Calculated properties

At the r2SCAN+rVV10 level, the reaction Se-Se + HCl → Se-Cl + H-Se of one molecule with one Se-Se bond in amorphous As2Se3 (at one 2.33 Å bond picked as typical, with the attacked Se bonded to 1 Se and 1 As, and the leaving Se to 1 Se and 1 As at an angle of 108° to the bond, at the transition state) (remark: a learned potential made the glass; the highest of 2 saddles; a higher saddle may lie on the way) shows a net atomic charge on the attacked Se (Bader) of -0.13 e, a q$_{Bader}$(leaving Se) of 0.18 e, a Bader charge on the Cl atom of the molecule of -0.67 e and a QTAIM charge of the transferred H atom of 0.03 e.
According to r2SCAN+rVV10, the reaction Se-Se + HBr → Se-Br + H-Se of one molecule with one Se-Se bond in amorphous phase of GeSe$_2$ (at one 2.34 Å bond picked for a low transition state and for a low product, with the attacked Se bonded to 1 Se and 1 Ge, and the leaving Se to 1 Se and 1 Ge at an angle of 101° to the bond, before the molecule comes) (remark: a learned potential made the glass) has a net atomic charge on the attacked Se (Bader) of -0.24 e and a q$_{Bader}$(leaving Se) of -0.21 e.